First-principles data

- Pt(MeCp)Me3 adsorbed on bare wurtzite ZnO(10-10), molecular adsorbate, areal density 0.75 nm⁻²: r²SCAN+rVV10 (remark: partly dissociated, with a bond stretched by over 18%) shortest bond length between an Pt atom of the adsorbate and an O atom of the surface 2.29 Å, shortest bond length between an C atom of the adsorbate and an Zn atom of the surface 2.14 Å, largest change in Pt-C bond length on adsorption 1.338 Å, largest-magnitude change in C-C bond length on adsorption (signed) -0.016 Å, largest change in C-H bond length on adsorption 0.013 Å